DFT results

AlGa2In3As6 (P1, no. 1), Si substitutional on As (SiAs) (site 1 of 3), 1 out of 18 / PBEsol / calculated energy of the lowest unoccupied state relative to the highest occupied state 0.000 eV
Ir2Ta (I41/amd, no. 141) / OFR2 (remark: doubtful: it includes the strain energy of another functional's geometry) / formation enthalpy -0.67 eV atom⁻¹